Formula; System; Theory; Remark; Result
a-SiO2 with a surface OH coverage of 4.1 per nm²; "reaction O-[C2H6ClSi]* + MoO2Cl2 → O-MoOCl2(O[C2H6ClSi])* at a full inhibitor layer of dichlorodimethylsilane (bound by SiMe2Cl2 + H* → SiC2H6Cl* + HCl; 2.8 per nm²), less one molecule per cell,, 1.45 nm² supercell"; r²SCAN+rVV10; "an unconfirmed saddle; one patch of a glass that a learned potential made; the slab has a lower form"; "Bader charge of the reacting Si atom at the transition state 3.04 e; Bader charge of the reacting Mo atom at the transition state 2.55 e"
β-Si3N4(0001) passivated by 6.0 NH2 and 6.0 NH per nm²; etch step (*N)2(*NH)SiF + HCl(g) → (*N)(*NH)SiClF + *NH (HCl breaking the Si-N back bond (to *N)), 1.50 nm² surface cell; r²SCAN+rVV10; the saddle covers only a later part of the step; "Bader charge of the reacting Si atom at the transition state 3.12 e; Bader charge of the reacting N atom at the transition state -1.94 e; Bader charge of the reacting Cl atom at the transition state -0.76 e; Bader charge of the reacting H atom at the transition state 0.36 e"